DFT results

orthorhombic YZrFe6B4 (space group Pmmm, no. 47) by DFT (r2SCAN) -> magnetisation 0.81 T, spin polarisation at Fermi level -45 %
Y2PoS2 (space group P-3m1) by r2SCAN+rVV10 -> electrons per atom (filled shells, Y 4d) 1.8, electrons per atom (filled shells, Po 6p) 4.7, band centre from the valence band top (filled shells, Po 6p) -1.62 eV, electrons per atom (filled shells, S 3p) 4.7, band centre from the valence band top (filled shells, S 3p) -2.90 eV
triclinic CaMoON2 (space group P1, no. 1) by DFT (r2SCAN) -> bulk modulus 127 GPa
hexagonal V4AlSnC2 (space group P-6m2, no. 187) by DFT (r2SCAN) -> unscreened plasma energy of free electrons 3.72 eV, least unscreened plasma energy over polarisations 1.71 eV, lowest plasmon 18.03 eV, sunlight absorbed by an opaque piece 46 %, daylight through a 10 nm film 23 %, width of hyperbolic range 0.00 eV